DFT results

Q: What does HSE06 on r2SCAN geometries give for a Ga atom (bonded to 4 O; 2.59 Å from the defect) at interstitial H (charge +1; as a hydroxyl; nearest metals Ga at 2.3 Å, In at 2.6 Å, Ga at 2.6 Å, Zn at 2.7 Å and Ga at 2.9 Å) in glassy InGaZnO₄ (remark: such values missed their lab check; a learned potential made the glass)?
A: The NQCC C_Q for Ga-71 is 21.0 MHz.